Simulation summary

[r2SCAN ΔSCF on r2SCAN+rVV10 geometries] bare NiAl(110), surface Ni atom (bonded to 6 Al and 4 Ni, and to Al of the adsorbate; 0.2 Å below the adsorbate-free surface's top heavy atom) beside intact adsorbed AlMe2Cl, coverage 1.08 per nm² (remark: its lab check passed, but had no case like this): Ni 2p3/2 BE (vs. E_F, one-point calibration to experiment) = 853.00 eV, Ni 2p3/2 BE shift from the substrate signal = 0.12 eV, initial-state Ni 2p3/2 chemical shift referenced to the substrate signal = 0.09 eV, final-state (screening) contribution to the Ni 2p3/2 binding energy shift from the substrate line = 0.03 eV